compound & symmetry & theory & result \\
\hline
CdAu5P & P4/mmm, no. 123 & PBEsol+D3(BJ) & density of states within about 0.2 eV of the Fermi level 0.351 states/eV per atom \\
NaCl-type mercury oxide & - & rev-vdW-DF2 & density of states within about 0.2 eV of the Fermi level 0.403 states/eV per atom; mean Fermi velocity 3.042 10⁵ m/s; shear modulus (Hill average) 12.82 GPa; Young's modulus (Hill average) 37.17 GPa; Poisson's ratio (Hill average) 0.450; longitudinal speed of sound in a polycrystal 3.391 km/s \\